{"compound": "MgCdZnTe₃ (magnesium cadmium zinc telluride)", "space_group": "Imm2, no. 44", "method": "r²SCAN+rVV10", "calculated band gap [eV]": 1.8}
{"compound": "In2AlNAs2", "space_group": "P3m1", "method": "DFT-HSE06", "calculated band gap [eV]": 0.0}
{"compound": "LaBi₂Sn₃O₆Br₃", "space_group": "Cm, no. 8", "method": "DFT-r2SCAN", "calculated band gap [eV]": 1.9}
{"compound": "TiTaWRu", "space_group": "P4mm", "system": "(110) surface, 13.3 Å film", "method": "r²SCAN+rVV10", "calculated band gap [eV]": 0.0}
{"compound": "Al₂B₂P₃As", "space_group": "P3m1, no. 156", "method": "DFT-HSE06", "calculated band gap [eV]": 0.7}
{"compound": "Mg-Ir-Au compound Mg₃IrAu₂", "space_group": "P4/mmm, no. 123", "system": "(110) surface plane, 6.6 Å thick", "method": "HSE03", "calculated band gap [eV]": 0.0}
{"compound": "YScN₂ (yttrium scandium nitride)", "space_group": "I4₁/amd, no. 141", "system": "(110) surface plane, 6.6 Å thick", "method": "HSEsol", "calculated band gap [eV]": 2.0}
{"compound": "BiSbSe3", "space_group": "Pmn21", "system": "sheet, 2 layers", "method": "r²SCAN+D4", "calculated band gap [eV]": 1.0}
{"compound": "RuIr2Co", "system": "(100) film, about 8 Å thick ({110} on the underlying tetragonal axes)", "method": "PBEsol+DMFT", "calculated band gap [eV]": 0.0}
{"compound": "TaPd3", "system": "(10-10) film, about 14 Å thick ({10-10} on the underlying hexagonal axes), with Ni for the outermost Pd", "method": "HSEsol", "calculated band gap [eV]": 0.0}
{"compound": "LiCdPSe₄", "space_group": "I4̄, no. 82", "method": "DFT-HSE06", "calculated band gap [eV]": 2.9}
{"compound": "MgNiSi (magnesium nickel silicide)", "space_group": "P4/nmm, no. 129", "system": "(100) surface plane, 7.7 Å thick", "method": "DFT-HSE06", "calculated band gap [eV]": 0.0}
{"compound": "K-Mg-Cd-Sn compound K₄MgCdSn₂", "space_group": "P6̄m2, no. 187", "method": "HSE12s", "calculated band gap [eV]": 0.0}
{"compound": "Cs₅AuAs₂ (cesium gold arsenide)", "space_group": "R3̄m, no. 166", "system": "(112̄0) surface plane, 12.3 Å thick", "method": "HSE12", "calculated band gap [eV]": 0.7}
{"compound": "Lu₆Al₂N (lutetium aluminum nitride)", "space_group": "Fm3̄m, no. 225", "method": "DFT-HSE06", "calculated band gap [eV]": 0.0}
{"compound": "Ge3Si", "space_group": "P21/m", "method": "r²SCAN+rVV10", "calculated band gap [eV]": 0.4}
{"compound": "Zr-In-Al compound Zr₃In₂Al", "space_group": "P4/mmm, no. 123", "system": "(110) surface plane, 4.4 Å thick", "method": "DFT-HSE06", "calculated band gap [eV]": 0.0}
{"compound": "Zr-Cu-Al compound ZrCuAl", "space_group": "P6̄2m, no. 189", "system": "(101̄0) surface plane, 11.3 Å thick", "method": "HSEsol", "calculated band gap [eV]": 0.0}
{"compound": "Zr₄Ir₄Cu₄Al₃Ga", "space_group": "P4̄3m, no. 215", "method": "DFT-r2SCAN", "calculated band gap [eV]": 0.0}
{"compound": "Pd₆Cu₂Ge (palladium copper germanide)", "space_group": "P6̄2m, no. 189", "system": "(101̄0) surface plane, 12.5 Å thick", "method": "DFT-HSE06", "calculated band gap [eV]": 0.0}
{"compound": "LaYGe₃ (lanthanum yttrium germanide)", "space_group": "Cmcm, no. 63", "system": "(001) surface plane, 4.0 Å thick", "method": "DFT-HSE06", "calculated band gap [eV]": 0.0}
{"compound": "Cd₂SeS", "space_group": "P3m1, no. 156", "method": "DFT-HSE06", "calculated band gap [eV]": 1.7}
{"compound": "Pd₃Au₃Ag₃InSn₅", "space_group": "R3, no. 146", "method": "DFT-HSE06", "calculated band gap [eV]": 0.0}
{"compound": "Sr-Cu compound Sr₂Cu", "space_group": "I4/mcm, no. 140", "method": "rev-vdW-DF2", "calculated band gap [eV]": 0.0}
{"compound": "Nb5Mn4Ru", "space_group": "P4/mmm", "method": "vdW-DF3-opt1", "calculated band gap [eV]": 0.0}
{"compound": "(110) NaCl-type indium arsenide surface", "system": "4.0 Å thick", "method": "r²SCAN+SOC", "calculated band gap [eV]": 0.0, "expt.": "bulk InAs (phase not stated): band gap = 0.36 eV (300 K, thermal band gap)"}
{"compound": "(112̄0) BaSrBiAt surface", "space_group": "R3m, no. 160", "system": "5.0 Å thick", "method": "DFT-HSE06", "calculated band gap [eV]": 1.5}
{"compound": "Ag-Cu compound AgCu₃", "space_group": "P4/nmm, no. 129", "system": "(001) surface plane, 13.7 Å thick", "method": "DFT-r2SCAN", "calculated band gap [eV]": 0.0}
{"compound": "Pd₆Ag₂B (palladium silver boride)", "space_group": "Fm3̄m, no. 225", "method": "r²SCAN+SOC", "calculated band gap [eV]": 0.0}
{"compound": "(100) La₂TaN₃O surface", "space_group": "Immm, no. 71", "system": "5.9 Å thick", "method": "HISS", "calculated band gap [eV]": 1.7}
{"compound": "Pb₄O₂SBr₂", "space_group": "C2/m, no. 12", "method": "HSE12+SOC", "calculated band gap [eV]": 2.4}
{"compound": "cesium tin fluoride", "space_group": "Pnma, no. 62", "method": "DFT-HSE06", "remark": "doubtful: this method may have relaxed the cell to another structure than the given one", "calculated band gap [eV]": 4.6}